Computed values

Compound  Symmetry  Case  Method  Remark  Result
InPd2(010) slab  Pnma, No. 62  thickness t = 10.4 Å  DFT-r2SCAN  -  surface energy 1.33 J/m²
ZnTi3O  Cmcm, No. 63  neutral Zn vacancy (V_Zn), 30-atom host supercell, chemical potentials taken from the elemental phases  DFT-r2SCAN  -  formation energy 2.34 eV
Al3Ga4P3Sb4  R3m, No. 160  -  DFT-HSE06  -  calculated widest gap near the Fermi level 0.274 eV; calculated gap between filled and empty levels 0.274 eV
Ta2MnF12  P-1, No. 2  sheet, layer count 1  r2SCAN+rVV10  -  electron affinity 3.93 eV
GaRhFeZr(110) slab  F-43m, No. 216  thickness t = 4.3 Å  PBEsol+DMFT  -  largest lasting moment of a d shell in the paramagnet 1.443 μB; largest instantaneous moment of a d shell 2.174 μB; mass enhancement of the quasiparticles 2.681
BSeS  P-1, No. 2  Sb on the Se site (Sb_Se), site fraction 1/12  r2SCAN+D3(BJ)  -  net spin moment of the cell 1 μB; largest spin moment on one atom 0.178 μB
PtK2H4(100) slab  P42/mnm, No. 136  thickness t = 8.3 Å  HISS  -  calculated band gap 4.44 eV
nickel aluminate  I41/amd, No. 141  -  DFT-HSE06  -  largest spin moment on one atom 1.751 μB
GeCu2O4  C2/c, No. 15  F on the O site (F_O), site fraction 1/16  DFT-PBEsol  doubtful: it relaxed to a cell whose proportions differ from the given one's by over 8%  net spin moment of the cell 0.052 μB; largest spin moment on one atom 0.549 μB
TaZr2SiC4  P3m1, No. 156  P on the Si site (P_Si), site fraction 1/4  rMS-RPBEl  doubtful: it includes the strain energy of another functional's geometry  substitution energy 1.39 eV
GaCuNiLa  R3m, No. 160  Pt on the Ni site (Pt_Ni), site fraction 1/8  DFT-PBEsol  -  substitution energy -0.90 eV
PbCl2-type calcium fluoride  -  Na on the Ca site (Na_Ca), site fraction 1/8  optB88-vdW  doubtful: it includes the strain energy of another functional's geometry  substitution energy 6.97 eV
Al2W3Ti3C4  P3m1, No. 156  neutral W vacancy (V_W) (site 2 of 3), calculated in a cell of 48 atoms  DFT-r2SCAN  -  mean outward shift of the defect site's first shell of neighbours -0.063 Å; largest shift of a host atom 0.118 Å
MgMn2O8  P-3m1  sheet, 3 layers  HSEsol  -  calculated smallest direct gap 2.874 eV; hole mass (harmonic mean over directions) 1.919 m_e
InSc3Mg  Cmcm, No. 63  -  BEEF-vdW  doubtful: it includes the strain energy of another functional's geometry  formation energy -0.21 eV per atom
titanium trichloride  -  sheet  SevenNet-l3i5 (machine-learned potential)  -  mean in-plane Young's modulus of the sheet 17.02 N/m
Ag8Au(100) slab  I4/mmm, No. 139  thickness t = 8.6 Å  vdW-DF  doubtful: it includes the strain energy of another functional's geometry  surface energy 0.96 J/m²
V3Sc2O8  C2/m, No. 12  -  TM  -  magnetic moment 0.38 μB per atom
ordered Ba0.5Sr1.5Zn(110) slab  C2/m, No. 12  thickness t = 12.8 Å  DFT-r2SCAN  -  mean distance to the nearest neighbour 3.058 Å; distance between the film's outermost nuclei 12.21 Å; shortest distance between two atoms 2.561 Å
CsBrCl2  P63/mmc  -  DFT-HSE06  -  calculated band gap 3.99 eV
Nb10Ta(001) slab  C2/m, No. 12  thickness t = 14.1 Å  HSE12s  -  work function 3.61 eV
molybdenum diphosphide  Cmc21, No. 36  In on the Mo site (In_Mo), 25% In substitution  r2SCAN+D3(BJ)  -  density of states within about 0.4 eV of the Fermi level 0.275 states/eV per atom
PtIrZr4  P4/mcc, No. 124  neutral Ir vacancy (V_Ir), 24-atom host supercell, chemical potentials taken from the elemental phases  MACE-MPA-0 (machine-learned potential)  -  formation energy 3.17 eV
PdCu2GeSe4  I-42m, No. 121  P on the Se site (P_Se), site fraction 1/16  WC  doubtful: it includes the strain energy of another functional's geometry  substitution energy 0.27 eV